DFT results

Q: What does hybrid DFT (HSE06) give for rhombohedral CaCu2Si (R-3m, #166)?
A: The mean density of states in a window of roughly ±0.2 eV centred on E_F is 0.243 states/eV per atom and the avg. Fermi velocity v_F is 7.985 10⁵ m/s.

Task: estimate the DFT (r2SCAN) result for Zr3VC4 (Cmmm) (on the lattice of Zr3TaC4).
Answer: mean density of states in a window of roughly ±0.2 eV centred on E_F 0.349 states/eV per atom